Computed values

Compound, Symmetry, Case, Functional, Remark, Reciprocal of the direction-averaged inverse hole effective mass [mₑ]
Pb2ZrTiO6, Fm-3m, -, PBEsol, -, 0.440
α-Na2CO3, -, +4.5% biaxial strain in the (0001) plane, PBE, doubtful, 2.416